According to HSE06 on r²SCAN geometries, rutile GeO2 (P42/mnm) with Mo on 6.25% of the Ge sites (2.2×10²¹ cm⁻³) (periodic array of neutral dopants, at the undoped r2SCAN lattice, no spin-orbit coupling) (remark: not checked against measurements) has a calculated mean position of the second-lowest majority-spin-channel impurity band within the gap with respect to the valence-band top of 1.99 eV, a calculated lower edge of the second-lowest majority-spin in-gap impurity band relative to the valence band maximum of 1.97 eV, a calculated top of the second-lowest in-gap impurity band (majority spin) vs. VBM of 2.07 eV, a filled fraction of the second-lowest in-gap impurity band (majority spin) of 100 %, a percentage of the second-lowest majority-spin gap impurity band residing on the Mo atom of 68 % and a weight of the second-lowest majority-spin in-gap impurity band on the atoms neighboring Mo of 23 %.